r2SCAN run on monoclinic Pb2SiGe2 (Cm) finished: density of states within about 0.2 eV of the Fermi level = 0.143 states/eV per atom, shear modulus (Hill average) = 25.68 GPa, Young's modulus (Hill average) = 65.45 GPa, Poisson's ratio (Hill average) = 0.274, longitudinal speed of sound in a polycrystal = 3.489 km/s, transverse speed of sound in a polycrystal = 1.946 km/s
vdW-DF2 run on tetragonal SnCuAu2Sr (I-4m2) (remark: doubtful: it relaxed to a cell whose proportions differ from the given one's by over 8%) finished: density of states within about 0.2 eV of the Fermi level = 0.400 states/eV per atom
vdW-DF2 run on tetragonal Cu3IrPt2 (P4/mmm) finished: density of states within about 0.2 eV of the Fermi level = 1.171 states/eV per atom
AM05 run on HgSnSe (Cmme), at 4.5 GPa finished: density of states within about 0.2 eV of the Fermi level = 0.141 states/eV per atom
r2SCAN run on Au5GeSb (P4/mmm) finished: density of states within about 0.2 eV of the Fermi level = 0.246 states/eV per atom
HSE06 run on tetragonal Al4Rh3Ru (P4/mmm) finished: density of states within about 0.2 eV of the Fermi level = 0.141 states/eV per atom, shear modulus (Hill average) = 129.7 GPa, Young's modulus (Hill average) = 325.1 GPa, elastic constant C11 = 402.8 GPa, elastic constant C12 = 134.2 GPa, elastic constant C13 = 121.2 GPa
TM run on tetragonal Ag2Hf (P4/nmm), at 5 GPa finished: density of states within about 0.2 eV of the Fermi level = 0.345 states/eV per atom
r2SCAN+D3(BJ)+SOC run on Nb4InB2P (P-6m2) finished: density of states within about 0.2 eV of the Fermi level = 0.217 states/eV per atom
r2SCAN+SOC run on cubic Cu3TiS4 (P-43m) (remark: doubtful: the average over energy may be far from the value at the Fermi level itself, and can even change the other way) finished: density of states within about 0.2 eV of the Fermi level = 0.982 states/eV per atom
GFN1-xTB (tight binding) run on trigonal ordered Sn0.125Ge0.125Si0.75 (P3m1) finished: density of states within about 0.2 eV of the Fermi level = 0.094 states/eV per atom
rev-vdW-DF2 run on tetragonal Ni2As (P4/nmm), on the lattice of Cu2As finished: density of states within about 0.2 eV of the Fermi level = 0.996 states/eV per atom
r2SCAN+rVV10 run on VNiPt2 (P4/mmm) finished: density of states within about 0.2 eV of the Fermi level = 0.857 states/eV per atom, mean Fermi velocity = 2.695 10⁵ m/s, spin polarisation near the Fermi level = 87.85 %, largest spin moment on one atom = 1.611 μB
LAK run on cubic Ru3TiC (Pm-3m) finished: density of states within about 0.2 eV of the Fermi level = 0.270 states/eV per atom
HSE06 run on cubic GaCoRuGe (F-43m) finished: density of states within about 0.2 eV of the Fermi level = 0.143 states/eV per atom
MS-B86bl run on tetragonal NiFeHfSi2 (I-4m2), -2.4% uniaxial strain along [001] finished: density of states within about 0.2 eV of the Fermi level = 0.506 states/eV per atom, energy relative to the unstrained cell = 7.154 meV/atom, uniaxial stress, positive in tension = -6.754 GPa
MS2 run on cubic BiAg3Se4 (P-43m) finished: density of states within about 0.2 eV of the Fermi level = 0.486 states/eV per atom
TASK run on Sc2AuIn (P4/mmm), at 1 GPa finished: density of states within about 0.2 eV of the Fermi level = 0.557 states/eV per atom
PBEsol run on monoclinic InCuSr (C2/m), on the lattice of SrAgIn finished: density of states within about 0.2 eV of the Fermi level = 0.540 states/eV per atom, Drude plasma energy (mean over directions) = 3.328 eV, resistivity times mean free path, ρλ (mean over directions) = 24.37 10⁻¹⁶ Ω m²
WC+SOC run on tetragonal Sc2SbSe (P4/mmm) finished: density of states within about 0.2 eV of the Fermi level = 0.485 states/eV per atom, mean Fermi velocity = 5.232 10⁵ m/s
r2SCAN run on tetragonal Au2HfSc (I4/mmm), on the lattice of ScHfIr2 finished: density of states within about 0.2 eV of the Fermi level = 0.842 states/eV per atom, mean Fermi velocity = 4.896 10⁵ m/s, Drude plasma energy (mean over directions) = 5.900 eV, Drude plasma energy (in the basal plane) = 6.144 eV, Drude plasma energy (along c) = 5.379 eV, resistivity times mean free path, ρλ (mean over directions) = 7.976 10⁻¹⁶ Ω m²
r2SCAN+D3(BJ) run on trigonal TiHfSe2Te2 (P-3m1), +1.5% uniaxial strain along [11-20] finished: density of states within about 0.2 eV of the Fermi level = 0.408 states/eV per atom, energy relative to the unstrained cell = 1.694 meV/atom, uniaxial stress, positive in tension = 1.375 GPa
LDA run on cubic ZnNi4Zr (F-43m) finished: density of states within about 0.2 eV of the Fermi level = 0.578 states/eV per atom
HISS run on orthorhombic CrTi2 (Cmcm), +2.4% uniaxial strain along [010] finished: density of states within about 0.2 eV of the Fermi level = 0.826 states/eV per atom, energy relative to the unstrained cell = 5.987 meV/atom, uniaxial stress, positive in tension = 5.191 GPa
r2SCAN+rVV10 run on tetragonal Zr2Ge (P4/nmm) finished: density of states within about 0.2 eV of the Fermi level = 0.619 states/eV per atom